{"compound": "tetragonal SrLa2Te2F4", "space_group": "I4/mmm", "system": "on the lattice of SrLa2Se2F4", "method": "r2SCAN meta-GGA", "lowest optical-branch frequency at the BZ center (negative for an imaginary mode) [cm^-1]": 70.45}
{"compound": "rhombohedral Hg7Se5Te2", "space_group": "R3m", "method": "DFT (PBEsol)", "remark": "metallic, and in good metals electrons carry most of the heat; the lattice part leaves out scattering by electrons, so may be too high", "lowest optical-branch frequency at the BZ center (negative for an imaginary mode) [cm^-1]": 12.90, "average κL at room temperature [W/m·K]": 0.775, "κph(300 K) perpendicular to the c axis [W/m·K]": 0.699, "average lattice thermal conductivity of the isotopically pure crystal at room temperature [W/m·K]": 0.776}
{"compound": "hexagonal TeAsCl", "space_group": "P63mc", "method": "PET-MAD-S 1.6+D3(BJ) (machine-learned potential)", "lowest optical-branch frequency at the BZ center (negative for an imaginary mode) [cm^-1]": 27.44}
{"compound": "Pt2CdZn", "space_group": "Pmmm", "method": "PET-OMAD-S (machine-learned potential)", "lowest optical-branch frequency at the BZ center (negative for an imaginary mode) [cm^-1]": 77.11}
{"compound": "MgZn3S2Te2", "space_group": "R3m", "method": "r2SCAN meta-GGA", "lowest optical-branch frequency at the BZ center (negative for an imaginary mode) [cm^-1]": 31.39}
{"compound": "cubic HfPtSi", "space_group": "F-43m", "method": "DFT (PBEsol)", "lowest optical-branch frequency at the BZ center (negative for an imaginary mode) [cm^-1]": 183.9, "average high-frequency dielectric constant": 15.31, "mean long-wavelength refractive index": 3.913, "birefringence Δn (ne − no)": 0.000}
{"compound": "CoNi2Cd3", "space_group": "P4/mmm", "system": "on the lattice of CoNi2Ga3", "method": "PET-OMat-S (machine-learned potential)", "lowest optical-branch frequency at the BZ center (negative for an imaginary mode) [cm^-1]": 134.4}
{"compound": "monoclinic TaSnPtS6", "space_group": "Cm", "method": "r2SCAN+rVV10", "lowest optical-branch frequency at the BZ center (negative for an imaginary mode) [cm^-1]": 35.36}
{"compound": "hexagonal BaMgOPo", "space_group": "P63mc", "system": "+3% biaxial strain in the (0001) plane", "method": "PET-MAD-S 1.6 (machine-learned potential)", "lowest optical-branch frequency at the BZ center (negative for an imaginary mode) [cm^-1]": 39.87}
{"compound": "cubic PtAg3", "space_group": "Pm-3m", "system": "+2% uniaxial strain along [111]", "method": "DFT (PBEsol)", "lowest optical-branch frequency at the BZ center (negative for an imaginary mode) [cm^-1]": 112.7}
{"compound": "D019 Mn3Ge", "system": "-2.4% biaxial strain in the (11-20) plane", "method": "PET-OMat-S (machine-learned potential)", "lowest optical-branch frequency at the BZ center (negative for an imaginary mode) [cm^-1]": 120.6}
{"compound": "monoclinic Pt2AgAu", "space_group": "P2/m", "method": "r2SCAN meta-GGA", "lowest optical-branch frequency at the BZ center (negative for an imaginary mode) [cm^-1]": 66.32}
{"compound": "tetragonal MgBeGe2As4", "space_group": "I-4", "system": "on the lattice of MgBeGe2P4", "method": "DFT (PBEsol)", "lowest optical-branch frequency at the BZ center (negative for an imaginary mode) [cm^-1]": 41.57}
{"compound": "orthorhombic BeZn2S3", "space_group": "Imm2", "system": "at 6 GPa", "method": "DFT (PBEsol)", "lowest optical-branch frequency at the BZ center (negative for an imaginary mode) [cm^-1]": 88.45, "average high-frequency dielectric constant": 5.916, "mean long-wavelength refractive index": 2.432}
{"compound": "orthorhombic CN", "space_group": "Pnnm", "method": "HISS", "lowest optical-branch frequency at the BZ center (negative for an imaginary mode) [cm^-1]": 305.8}
{"compound": "RbLiGeF6", "space_group": "P312", "system": "+1.2% shear strain between [0001] and [1-100]", "method": "DFT (PBEsol)", "lowest optical-branch frequency at the BZ center (negative for an imaginary mode) [cm^-1]": 62.47, "average high-frequency dielectric constant": 1.938, "mean long-wavelength refractive index": 1.392}
{"compound": "MnP-type nickel monosilicide", "space_group": "Pnma", "method": "DFT (PBEsol)", "lowest optical-branch frequency at the BZ center (negative for an imaginary mode) [cm^-1]": 157.4}
{"compound": "tetragonal TiW4", "space_group": "I4/m", "method": "EAM (force field)", "lowest optical-branch frequency at the BZ center (negative for an imaginary mode) [cm^-1]": 127.4}
{"compound": "Mn2PtSn", "space_group": "F-43m", "method": "r2SCAN meta-GGA", "remark": "not the ground state", "lowest optical-branch frequency at the BZ center (negative for an imaginary mode) [cm^-1]": -266.3}
{"compound": "trigonal Ga2AlP2As", "space_group": "P3m1", "method": "PBEsol+D3(BJ)", "lowest optical-branch frequency at the BZ center (negative for an imaginary mode) [cm^-1]": 63.93}
{"compound": "monoclinic Rb2AuCuSe2", "space_group": "C2/m", "method": "SevenNet-0 (machine-learned potential)", "lowest optical-branch frequency at the BZ center (negative for an imaginary mode) [cm^-1]": 29.66}
{"compound": "tetragonal Zn2PBr", "space_group": "I-42d", "method": "r2SCAN meta-GGA", "lowest optical-branch frequency at the BZ center (negative for an imaginary mode) [cm^-1]": 43.17, "average high-frequency dielectric constant": 5.821, "mean long-wavelength refractive index": 2.413, "birefringence Δn (ne − no)": 0.043}
{"compound": "TiZrTaS6", "space_group": "P3m1", "method": "r2SCAN+D3(BJ)", "lowest optical-branch frequency at the BZ center (negative for an imaginary mode) [cm^-1]": 25.63}
{"compound": "cubic Mg4TeSe3", "space_group": "Pm-3m", "system": "-1% biaxial strain in the (111) plane", "method": "DFT (PBEsol)", "lowest optical-branch frequency at the BZ center (negative for an imaginary mode) [cm^-1]": 50.59}
{"compound": "cubic Sc2AuCu", "space_group": "Fm-3m", "method": "AM05", "lowest optical-branch frequency at the BZ center (negative for an imaginary mode) [cm^-1]": 60.51}
{"compound": "cubic IrCd2", "space_group": "Fm-3m", "method": "N12", "lowest optical-branch frequency at the BZ center (negative for an imaginary mode) [cm^-1]": 140.5}
{"compound": "LaIr5Al2", "space_group": "I4/mmm", "system": "on the lattice of LaPt5Al2", "method": "r2SCAN meta-GGA", "lowest optical-branch frequency at the BZ center (negative for an imaginary mode) [cm^-1]": -29.32}
{"compound": "InGaAlN3", "space_group": "Cm", "method": "r2SCAN meta-GGA", "lowest optical-branch frequency at the BZ center (negative for an imaginary mode) [cm^-1]": 139.8, "average κL at room temperature [W/m·K]": 72.79, "average lattice thermal conductivity of the isotopically pure crystal at room temperature [W/m·K]": 74.60}
{"compound": "rhombohedral Ca4TeSe3", "space_group": "R-3m", "method": "PET-OMat-S+D3(BJ) (machine-learned potential)", "lowest optical-branch frequency at the BZ center (negative for an imaginary mode) [cm^-1]": 68.70}
{"compound": "tetragonal Ta2HfC2Si", "space_group": "I4mm", "method": "DFT (PBEsol)", "lowest optical-branch frequency at the BZ center (negative for an imaginary mode) [cm^-1]": 80.34}
{"compound": "monoclinic Cd2Hg2ZnSe5", "space_group": "Cm", "method": "DFT (PBEsol)", "lowest optical-branch frequency at the BZ center (negative for an imaginary mode) [cm^-1]": 22.70}
{"compound": "triclinic Sn3As2SeS5", "space_group": "P1", "system": "-0.5% biaxial strain in the (010) plane", "method": "PET-OMAD-S (machine-learned potential)", "lowest optical-branch frequency at the BZ center (negative for an imaginary mode) [cm^-1]": 44.61}